Calculated properties

HSE06 predicts that the Cl_Te-Ag_Cd complex in sphalerite-type CdTe has a defect magnetic moment μ in the q = 0 state of 0 Bohr magnetons. HSE06 gives the Hᵢ-W_Hf complex in monoclinic HfO₄Zr [Pc, no. 7] (chemically ordered alloy) (remark: some electrons of W_Hf–H_i(-5) may be the host's own; W_Hf–H_i(-5) may not be converged; the host may rearrange around W_Hf–H_i(-5)) a defect magnetic moment μ in the q = -5 state of 0 Bohr magnetons.